Within HSE06 on r2SCAN geometries, an In atom (bonded to 5 O; 3.30 Å from the defect) at an O vacancy (charge 0; the missing O was bonded to 4 In; nearest metals In at 1.8 Å, In at 2.0 Å, In at 2.4 Å, In at 2.6 Å and In at 3.3 Å) in amorphous In-Ga oxide (In:Ga = 3:1) (remark: such values missed their lab check, which had only other elements; a learned potential made the glass; it may ionize in a larger cell) is found to have a quadrupole coupling C_Q of ¹¹⁵In of -302 MHz.
An In atom (bonded to 6 O at 2.11 to 2.33 Å) in amorphous In-Ga-Zn-O (In:Ga:Zn = 10:1:1) (undefected host, quenched structure no. 7) was studied in HSE06 on r2SCAN geometries (remark: such values missed their lab check, which had only other elements; a learned potential made the glass), where its quadrupole coupling C_Q of ¹¹⁵In equals 60 MHz.
Within r²SCAN, an In atom (bonded to 6 O; 2.68 Å from the defect) at interstitial H (charge +1; as a hydroxyl; nearest metals In at 2.4 Å, In at 2.6 Å, In at 2.7 Å, In at 2.9 Å and In at 3.0 Å) in a-In2O3 (remark: such values missed their lab check, which had only other elements; a learned potential made the glass) is found to have a quadrupole coupling C_Q of ¹¹⁵In of 185 MHz and a field-gradient asymmetry η of 0.49.
Within HSE06 on r2SCAN geometries, an In atom (bonded to 6 O at 2.08 to 2.39 Å) in amorphous indium gallium oxide with an atomic In:Ga ratio of 2:1 (undefected host, quenched structure no. 3) (remark: such values missed their lab check, which had only other elements; a learned potential made the glass) is found to have a quadrupole coupling C_Q of ¹¹⁵In of -145 MHz.
An In atom (bonded to 6 O; 2.62 Å from the defect) at an O vacancy holding two H (charge +2; as one H on metal and a hydroxyl; the missing O was bonded to 3 In; nearest metals In at 2.0 Å, In at 2.1 Å, In at 2.3 Å, Zn at 3.4 Å and In at 3.6 Å) in amorphous indium zinc oxide with an atomic In:Zn ratio of 5:1 was studied in LAK on r2SCAN geometries (remark: such values missed their lab check, which had only other elements; a learned potential made the glass), where its quadrupole coupling C_Q of ¹¹⁵In equals -255 MHz.
Within LAK on r2SCAN geometries, an In atom (bonded to 6 O; 3.15 Å from the defect) at interstitial H (charge -1; as H on metal; nearest metals In at 1.8 Å, In at 1.9 Å, In at 3.1 Å, In at 3.3 Å and Ga at 3.4 Å) in amorphous In-Ga-Zn-O (In:Ga:Zn = 3:1:1) (remark: such values missed their lab check, which had only other elements; a learned potential made the glass; usually not the lowest form at this charge) is found to have a quadrupole coupling C_Q of ¹¹⁵In of -245 MHz.
Within HSE06 on r2SCAN geometries, an In atom (bonded to 5 O at 2.04 to 2.25 Å) in amorphous In-Ga-Zn-O (In:Ga:Zn = 5:1:6) (undefected host, quenched structure no. 5) (remark: such values missed their lab check, which had only other elements; a learned potential made the glass) is found to have a quadrupole coupling C_Q of ¹¹⁵In of -135 MHz.
Within LAK on r2SCAN geometries, an In atom (bonded to 5 O; to 6 O without the defect; 2.32 Å from the defect) at an O vacancy holding one H (charge +1; as H on metal; the missing O was bonded to 1 In and 3 Zn; nearest metals Zn at 1.9 Å, Zn at 2.0 Å, In at 2.3 Å, Zn at 2.6 Å and Zn at 3.4 Å) in amorphous indium zinc oxide with an atomic In:Zn ratio of 1:2 (remark: such values missed their lab check, which had only other elements; a learned potential made the glass) is found to have a quadrupole coupling C_Q of ¹¹⁵In of 295 MHz.
An In atom (bonded to 5 O at 2.03 to 2.21 Å) in amorphous In-Ga-Zn oxide (In:Ga:Zn = 2:1:2) (defect-free, quenched sample 5) was studied in HSE06 on r2SCAN geometries (remark: such values missed their lab check, which had only other elements; a learned potential made the glass), where its quadrupole coupling C_Q of ¹¹⁵In equals 236 MHz.
Within r²SCAN, an In atom (bonded to 5 O; to 6 O without the defect; 2.45 Å from the defect) at an O vacancy (charge +2; the missing O was bonded to 2 In and 2 Zn; nearest metals Zn at 2.3 Å, Zn at 2.4 Å, In at 2.5 Å, In at 2.6 Å and Zn at 2.9 Å) in amorphous indium zinc oxide with an atomic In:Zn ratio of 1:3 (remark: such values missed their lab check, which had only other elements; a learned potential made the glass) is found to have a quadrupole coupling C_Q of ¹¹⁵In of -214 MHz and a field-gradient asymmetry η of 0.85.
An In atom (bonded to 6 O at 2.04 to 2.35 Å) (the lower in coupling of 2 such) in amorphous In-Ga-Zn-O (In:Ga:Zn = 3:2:1) (undefected host, quenched structure no. 5) was studied in r²SCAN (remark: such values missed their lab check, which had only other elements; a learned potential made the glass; the sign means little, as η is near 1), where its quadrupole coupling C_Q of ¹¹⁵In equals -209 MHz and its field-gradient asymmetry η equals 0.98.
An In atom (bonded to 5 O at 2.02 to 2.21 Å) in amorphous indium gallium oxide with an atomic In:Ga ratio of 1:1 (undefected host, quenched structure no. 7) was studied in r²SCAN (remark: such values missed their lab check, which had only other elements; a learned potential made the glass; the sign means little, as η is near 1), where its quadrupole coupling C_Q of ¹¹⁵In equals 365 MHz and its field-gradient asymmetry η equals 0.93.